VWMo2Si8 in P4/mmm was studied in HISS, where its calculated band gap equals 0.0 eV.
Within r2SCAN0, ordered Cs0.5Rb0.5CdP in P-3m1 (on the lattice of CsKCd2P2) is found to have a calculated band gap of 2.0 eV.
B4N2AsP in Pm (at 1.5 GPa) was studied in HSE06 (remark: doubtful), where its calculated band gap equals 0.5 eV.
Within r2SCANh, MgCd2S3 in P-3m1 (-1.5% biaxial strain in the (0001) plane) is found to have a calculated band gap of 2.0 eV.
Within PBEsol, Sr2Ag in Pnnm is found to have a calculated band gap of 0.0 eV.
Within HISS, Ag2ZnSnS4 in I-4 is found to have a calculated band gap of 2.3 eV.
Pb3SeTe2 in Immm was studied in DD-PBE0+SOC, where its calculated band gap equals 0.0 eV.
Within HISS, Bi4AsPSe3S in Cm is found to have a calculated band gap of 0.7 eV.
Cd5PbSe4Te2 in P3m1 was studied in SCAN0, where its calculated band gap equals 2.0 eV.
Within HSEsol, ordered Sc0.6Ga0.2Al0.2N in R3m is found to have a calculated band gap of 3.4 eV.
Within r2SCAN, BaMnWO6 in P312 (-1% uniaxial strain along [11-20]) is found to have a calculated band gap of 2.4 eV.
Within HSE06, Al2O3 in P63/mmc is found to have a calculated band gap of 6.3 eV. In experiments on Al2O3 (phase not stated), the band gap is 9.1 eV (single crystal, from linear temperature dependence to 0 K, VUV reflectance).
Within WC, B3N2As in I-4m2 (+2.25% uniaxial strain along [110], other dimensions held) is found to have a calculated band gap of 0.8 eV.
Rb2HgO2 in I4/mmm (-2% biaxial strain in the (110) plane) was studied in HSE06@PBE, where its calculated band gap equals 3.6 eV.
Within HISS, LiLa2CuO2S2 in P-4m2 is found to have a calculated band gap of 3.8 eV.
Within HSE06, ordered Cs0.5Rb0.5AuBrF2 in Cm (on the lattice of CsRbAu2Cl2F4) is found to have a calculated band gap of 2.2 eV.
Within LDA, CdHg2ZnTe4 in P-4m2 is found to have a calculated band gap of 0.0 eV.
Cs2SiP2 in Ibam (on the lattice of Cs2GeP2) was studied in HSE06, where its calculated band gap equals 2.0 eV.
1T-TiS2 (+2% uniaxial strain along [11-20]) was studied in HSE06+D3(BJ), where its calculated band gap equals 0.4 eV. In the lab, unstrained TiS2 (CdI2 type, P-3m1) shows a band gap of 0.3 eV (single crystal).
Within r2SCAN+SOC, ScTe in P63/mmc (+1.6% biaxial strain in the (0001) plane, other dimensions held) is found to have a calculated band gap of 0.0 eV.
Within HSE06, Bi2O2Se in I4/mmm (+2.4% shear strain between [100] and [001]) is found to have a calculated band gap of 1.1 eV.
wurtzite BeTe in P63mc (+1.2% biaxial strain in the (0001) plane) was studied in N12-SX, where its calculated band gap equals 2.9 eV. Experiment gives unstrained BeTe (zinc blende, F-43m) a band gap of 2.8 eV (300 K, indirect, optical reflection).
Within PBEsol+SOC, YTiIrZn in F-43m is found to have a calculated band gap of 0.0 eV.
Within TM, FeGa2Te4 in P-42m (-3.6% uniaxial strain along [001], other dimensions held) (remark: not the ground state) is found to have a calculated band gap of 0.0 eV.